When W$_3$Pb (space group Pm$\bar{3}$n) is calculated with AM05, the computed band gap is 0.00 eV.
We ran r²SCAN on LaScAl$_2$O$_6$ (space group P4/mmm) (superlattice with a 2 + 2 repeat) and found that its electron effective mass is 0.95 m_0.
We ran rigid-ion Morse (force field) on SrLiCuO2 (space group Imma) (1 + 1 superlattice) (remark: doubtful: it relaxed to a cell whose proportions differ from the given one's by over 8%) and found that its cell volume per atom is 13.8 A^3/atom.
We ran PET-OMat-S (machine-learned potential) on Rb2Cd2SbBi (space group P4mm) and found that its cell volume per atom is 36.8 A^3/atom.
We ran HISS on an ultrathin sheet of VSe$_2$H (bilayer, 180° twist, Se on top of Se) and found that its valence band maximum below the vacuum level is 6.18 eV.
When Mn2CoGa (space group F-43m) is calculated with PET-OMat-S (machine-learned potential), the cell volume per atom is 12.0 A^3/atom.
We ran BEEF-vdW on ordered Ga$_2$Se$_2$Te$_{0.5}$S$_{0.5}$ (space group Imm2) (superlattice with a 1 + 1 repeat) (remark: doubtful) and found that its electron effective mass is 0.20 m_0.
We ran BEEF-vdW on ordered Hf$_{0.5}$Ti$_{0.5}$Nb$_2$ (space group C2/m) (superlattice with a 2 + 2 repeat) (remark: doubtful: it includes the strain energy of another functional's geometry) and found that its formation energy is 0.06 eV atom⁻¹.
When Ti$_2$Co$_3$Ir$_3$ (space group R$\bar{3}$m) (superlattice with a 1 + 1 repeat) is calculated with r²SCAN (remark: doubtful: a missing or small moment may come from starting with too little spin, or none), the cell volume per atom is 12.9 A^3/atom.
We ran PBEsol+DMFT on Zr$_2$PtCo$_3$Ge$_4$ (space group P$\bar{4}$m2) and found that its largest persistent d-electron local moment in the paramagnet is 0.326 μ_B, its largest instantaneous d-electron local moment is 1.459 μ_B and its mass enhancement factor is 1.273.
We ran HSE on Ag2AsPSe2 (space group Pmn21) (2 + 2 superlattice) (remark: doubtful: it includes the strain energy of another functional's geometry) and found that its formation energy is -0.11 eV atom⁻¹.
When diplatinum silicide (space group I4/mmm) is calculated with r²SCAN, the density of states N(E) averaged over approximately E$_F$ ± 0.4 eV is 0.256 states/eV per atom, the second-order elastic constant C$_{11}$ is 315.2 GPa, the second-order elastic constant C$_{12}$ is 217.6 GPa, the second-order elastic constant C$_{44}$ is 62.73 GPa, the ν$_{VRH}$ is 0.361 and the longitudinal wave speed c$_L$ in a polycrystal is 4.635 km/s.
When Ba$_2$NiPtRu$_2$Ge$_4$ (space group P$\bar{4}$m2) (superlattice with a 2 + 2 repeat) is calculated with GGA-PBEsol, the cell volume per atom is 20.5 A^3/atom.
When TiHfCN (space group C2/m) is calculated with optPBE-vdW, the density of states N(E) averaged over approximately E$_F$ ± 0.4 eV is 0.314 states/eV per atom.
When wolframite-type MgWO4 (space group P2/c) is calculated with HSE, the mean Mg–neighbor distance (6 nearest neighbors) is 2.103 angstrom.
When Fe$_2$Co$_4$ZnSi (space group P4/mmm) (superlattice with a 1 + 1 repeat) is calculated with GGA-PBEsol, the net magnetization is 1.24 Bohr magnetons per atom.
We ran SevenNet-0 (machine-learned potential) on CaIrPtSiGe (space group P2$_1$/m) (superlattice with a 2 + 2 repeat) and found that its G$_{VRH}$ is 23.91 GPa, its isotropic Young's modulus in the Voigt–Reuss–Hill (VRH) scheme is 67.38 GPa, its ν$_{VRH}$ is 0.409, its longitudinal wave speed c$_L$ in a polycrystal is 3.996 km/s, its transverse sound velocity v$_t$ of the polycrystalline aggregate is 1.569 km/s and its Debye temperature derived from elastic moduli is 201.8 K.
We ran r²SCAN on CuNiZn$_2$Ge (space group P2/c) (superlattice with a 2 + 2 repeat) and found that its density of states N(E) averaged over approximately E$_F$ ± 0.4 eV is 0.254 states/eV per atom.
When CuIrAl$_{10}$ (space group Pmmm) (superlattice with a 1 + 1 repeat) is calculated with PET-MAD-S 1.6 (machine-learned potential), the cell volume per atom is 15.1 A^3/atom.
When Sc$_4$AuCuAgCd (space group R$\bar{3}$m) (superlattice with a 2 + 2 repeat) is calculated with r²SCAN+D3(BJ), the cell volume per atom is 19.1 A^3/atom.
We ran HSE06+D3 on a sheet of NiO2 (two layers, parallel, O over a deeper O) and found that its lattice constant a is 2.759 angstrom, its average nearest-neighbour interatomic distance is 1.846 angstrom, its thickness d from the bottommost to the topmost atom is 6.502 angstrom and its center-to-center interlayer distance is 4.633 angstrom.
When Co$_3$Ru$_3$Al$_5$Ge (space group Cmm2) (superlattice with a 1 + 1 repeat) is calculated with AM05 (remark: doubtful: it includes the strain energy of another functional's geometry), the formation energy is -0.58 eV atom⁻¹.
We ran GGA-PBEsol on WIr$_2$ (space group C2/m) and found that its formation energy is -0.23 eV atom⁻¹.
We ran GGA-PBEsol on CaLaSe$_2$ (space group P4/mmm) and found that its formation energy is -2.00 eV atom⁻¹.